DFT results

Calculations on the reaction of [Zn(H2O)6]²⁺ with C2H3N3 in water to give [Zn(C2H3N3)(H2O)5]²⁺ and H2O (ligand, in any protonation state: 1,2,4-triazole) with DLPNO-CCSD(T)/CBS//B3LYP-D4 plus ωB97M-V/SMD solvation with no outer waters (remark: the same calculation in ωB97M-V/SMD missed its lab check; the method's mean absolute error on like measurements is 9.5 log units) yield a log10 of the association constant at 25 °C of 1.5.
Calculations on the aqueous-phase ligand substitution [Sn(H2O)5]²⁺ + CH2N5⁻ → [Sn(CH3N5)(OH)(H2O)2]⁺ + 2 H2O (ligand, in any protonation state: 5-aminotetrazolate) with r2SCAN-D4/SMD//B3LYP-D4 with no outer waters (remark: the same calculation in ωB97M-V/SMD missed its lab check; the method's mean absolute error on like measurements is 8.8 log units) yield a log10 of the association constant at 25 °C of 12.1.
Calculations on the complexation reaction [Ga(C2O4)(H2O)4]⁺ + C2O4²⁻ → [Ga(C2O4)2(H2O)2]⁻ + 2 H2O in water (ligand, in any protonation state: oxalate) with DLPNO-CCSD(T)/CBS//B3LYP-D4 plus ωB97M-V/SMD solvation with no outer waters (remark: the same calculation in ωB97M-V/SMD missed its lab check; the method's mean absolute error on like measurements is 9.5 log units) yield a log10 of the association constant at 25 °C of 21.7.
Calculations on the aqueous-phase complex formation equilibrium [Fe(H2O)6]³⁺ + C3H6NO2⁻ ⇄ [Fe(C3H7NO2)(OH)(H2O)4]²⁺ + H2O (ligand, in any protonation state: L-alaninate) with r2SCAN-D4/SMD//B3LYP-D4 with 12 explicit outer waters (remark: the same calculation in ωB97M-V/SMD missed its lab check; the method's mean absolute error on like measurements is 1.9 log units) yield a log10 of the association constant at 25 °C of 10.0.
Calculations on the aqueous complexation reaction [In(H2O)6]3+ + C6H5N3 = [In(C6H5N3)(H2O)5]3+ + H2O (ligand, in any protonation state: benzotriazole) with ωB97M-V/SMD//B3LYP-D4 with 12 explicit outer waters (remark: this method missed its lab check; the method's mean absolute error on like measurements is 1.8 log units) yield a log10 of the association constant at 25 °C of 0.9 and a standard Gibbs free energy of reaction at 25 °C of -5.1 kJ mol⁻¹.
Calculations on the aqueous complexation reaction [Bi(H2O)8]3+ + C3H4N2 = [Bi(C3H4N2)(H2O)7]3+ + H2O (ligand, in any protonation state: imidazole) with PBE0-D3(BJ)/SMD//B3LYP-D4 with no outer waters (remark: the same calculation in ωB97M-V/SMD missed its lab check; the method's mean absolute error on like measurements is 8.8 log units) yield a log10 of the association constant at 25 °C of 4.0.
Calculations on the aqueous equilibrium [SnCl(H2O)3]⁺ + Cl⁻ ⇌ [SnCl2(H2O)2] + H2O with PBE0-D3(BJ)/SMD//B3LYP-D4 with no outer waters (remark: the same calculation in ωB97M-V/SMD missed its lab check; the method's mean absolute error on like measurements is 8.8 log units) yield a log10 of the association constant at 25 °C of 10.7.
Calculations on the complexation equilibrium [Cu(H2O)6]²⁺ + F⁻ ⇌ [CuF(H2O)5]⁺ + H2O in water with ωB97M-V/SMD//B3LYP-D4 with 12 explicit outer waters (remark: this method missed its lab check; the method's mean absolute error on like measurements is 1.8 log units) yield a log10 of the association constant at 25 °C of 2.8 and a standard Gibbs free energy of reaction at 25 °C of -16.0 kJ mol⁻¹.
With r2SCAN-D4/SMD//B3LYP-D4 with no outer waters, we obtain for the formation of the neutral complex [Cu(C7H3NO4)(H2O)2] from [Cu(H2O)6]²⁺ and C7H3NO4²⁻ with release of 4 H2O in aqueous solution (ligand, in any protonation state: dipicolinate) (remark: the same calculation in ωB97M-V/SMD missed its lab check; the method's mean absolute error on like measurements is 8.8 log units) a log10 of the association constant at 25 °C of 28.3.
Calculations on the formation of the neutral complex [Pt(C3H2O4)(H2O)2] from [Pt(H2O)4]²⁺ and C3H2O4²⁻ with release of 2 H2O in aqueous solution (ligand, in any protonation state: malonate) with ωB97M-V/SMD//B3LYP-D4 with no outer waters (remark: this method missed its lab check; the method's mean absolute error on like measurements is 8.1 log units; a structure keeps a stray imaginary mode) yield a log10 of the association constant at 25 °C of 25.9 and a standard Gibbs free energy of reaction at 25 °C of -147.8 kJ mol⁻¹.
Calculations on the aqueous-phase complex formation equilibrium [Al(H2O)6]³⁺ + C3H6NO2⁻ ⇄ [Al(C3H7NO2)(OH)(H2O)4]²⁺ + H2O (ligand, in any protonation state: β-alaninate) with DLPNO-CCSD(T)/CBS//B3LYP-D4 plus ωB97M-V/SMD solvation with no outer waters (remark: the same calculation in ωB97M-V/SMD missed its lab check; the method's mean absolute error on like measurements is 9.5 log units) yield a log10 of the association constant at 25 °C of 21.6.
With ωB97M-V/SMD//B3LYP-D4 with 12 explicit outer waters plus a DLPNO-CCSD(T) correction found without them, we obtain for [SnCl2(H2O)2](aq) + Cl⁻(aq) ⇌ [SnCl3]⁻(aq) + 2 H2O (remark: the same calculation in ωB97M-V/SMD missed its lab check; the method's mean absolute error on like measurements is 2.3 log units) a log10 of the association constant at 25 °C of 4.0.
With ωB97M-V/C-PCM//B3LYP-D4 with no outer waters, we obtain for the aqueous equilibrium [Zn(H2O)6]²⁺ + S2O3²⁻ ⇌ [Zn(S2O3)(H2O)5] + H2O (ligand, in any protonation state: thiosulfate) (remark: the same calculation in ωB97M-V/SMD missed its lab check) a log10 of the association constant at 25 °C of 13.3.
With PBE0-D3(BJ)/SMD//B3LYP-D4 with no outer waters, we obtain for the aqueous equilibrium [CeCl(H2O)7]²⁺ + Cl⁻ ⇌ [CeCl2(H2O)7]⁺ (remark: the same calculation in ωB97M-V/SMD missed its lab check; the method's mean absolute error on like measurements is 8.8 log units) a log10 of the association constant at 25 °C of 4.0.
With PBE0-D3(BJ)/SMD//B3LYP-D4 with no outer waters, we obtain for the binding of the CHO2⁻ anion to [Cu(H2O)6]²⁺ yielding [Cu(CHO2)(H2O)5]⁺ + H2O in water (ligand, in any protonation state: formate) (remark: the same calculation in ωB97M-V/SMD missed its lab check; the method's mean absolute error on like measurements is 8.8 log units) a log10 of the association constant at 25 °C of 9.1.
Calculations on the aqueous-phase ligand substitution [Pb(H2O)6]²⁺ + C2H3O2⁻ → [Pb(C2H3O2)(H2O)3]⁺ + 3 H2O (ligand, in any protonation state: acetate) with DLPNO-CCSD(T)/CBS//B3LYP-D4 plus ωB97M-V/SMD solvation with no outer waters (remark: the same calculation in ωB97M-V/SMD missed its lab check; the method's mean absolute error on like measurements is 9.5 log units) yield a log10 of the association constant at 25 °C of 11.5.
With LC-ωPBE-D3(BJ)/SMD//B3LYP-D4 with no outer waters, we obtain for the aqueous equilibrium [Fe(H2O)6]²⁺ + C6H5O7³⁻ ⇌ [Fe(C6H5O7)(H2O)3]⁻ + 3 H2O (ligand, in any protonation state: citrate) (remark: the same calculation in ωB97M-V/SMD missed its lab check; the method's mean absolute error on like measurements is 8.8 log units) a log10 of the association constant at 25 °C of 21.0.
Calculations on the aqueous equilibrium [Ce(H2O)8]³⁺ + Br⁻ ⇌ [CeBr(H2O)8]²⁺ with r2SCAN-D4/SMD//B3LYP-D4 with 12 explicit outer waters (remark: the same calculation in ωB97M-V/SMD missed its lab check; the method's mean absolute error on like measurements is 1.9 log units; Ce's f orbital was held fixed, which can move it by several kJ/mol) yield a log10 of the association constant at 25 °C of -3.7.
Calculations on the aqueous equilibrium [Ni(H2O)6]²⁺ + NH2OH ⇌ [Ni(NH2OH)(H2O)5]²⁺ + H2O (ligand, in any protonation state: hydroxylamine) with ωB97M-V/SMD//B3LYP-D4 with 12 explicit outer waters (remark: this method missed its lab check; the method's mean absolute error on like measurements is 1.8 log units) yield a log10 of the association constant at 25 °C of 3.4 and a standard Gibbs free energy of reaction at 25 °C of -19.3 kJ mol⁻¹.
With ωB97M-V/SMD//B3LYP-D4 with no outer waters, we obtain for the aqueous-phase ligand substitution [Ca(H2O)9]²⁺ + C2H3O2⁻ → [Ca(C2H3O2)(H2O)6]⁺ + 3 H2O (ligand, in any protonation state: acetate) (remark: this method missed its lab check; the method's mean absolute error on like measurements is 8.1 log units) a log10 of the association constant at 25 °C of 8.7 and a standard Gibbs free energy of reaction at 25 °C of -49.6 kJ mol⁻¹.
With ωB97M-V/SMD//B3LYP-D4 with no outer waters, we obtain for the reaction of [Cu(H2O)6]²⁺ with C2H6O2 in water to give [Cu(C2H6O2)(H2O)5]²⁺ and H2O (ligand, in any protonation state: ethylene glycol) (remark: this method missed its lab check; the method's mean absolute error on like measurements is 8.1 log units) a log10 of the association constant at 25 °C of 0.2 and a standard Gibbs free energy of reaction at 25 °C of -0.9 kJ mol⁻¹.
Calculations on the aqueous-phase ligand substitution [Cu(H2O)6]²⁺ + C2H3O3⁻ → [Cu(C2H3O3)(H2O)4]⁺ + 2 H2O (ligand, in any protonation state: glycolate) with ωB97M-V/SMD//B3LYP-D4 with 12 explicit outer waters (remark: this method missed its lab check; the method's mean absolute error on like measurements is 1.8 log units) yield a log10 of the association constant at 25 °C of 7.7 and a standard Gibbs free energy of reaction at 25 °C of -43.9 kJ mol⁻¹.
Calculations on the formation of the neutral complex [Pb(C2H6O7P2)(H2O)3] from [Pb(H2O)6]²⁺ and C2H6O7P2²⁻ with release of 3 H2O in aqueous solution (ligand, in any protonation state: 1-hydroxyethane-1,1-diphosphonate) with PBE0-D3(BJ)/SMD//B3LYP-D4 with 12 explicit outer waters (remark: the same calculation in ωB97M-V/SMD missed its lab check; the method's mean absolute error on like measurements is 2.2 log units) yield a log10 of the association constant at 25 °C of 8.1.
Calculations on the aqueous equilibrium [Ru(H2O)6]³⁺ + C2H7NO ⇌ [Ru(C2H7NO)(H2O)4]³⁺ + 2 H2O (ligand, in any protonation state: ethanolamine) with PBE0-D3(BJ)/SMD//B3LYP-D4 with 12 explicit outer waters (remark: the same calculation in ωB97M-V/SMD missed its lab check; the method's mean absolute error on like measurements is 2.2 log units) yield a log10 of the association constant at 25 °C of 12.1.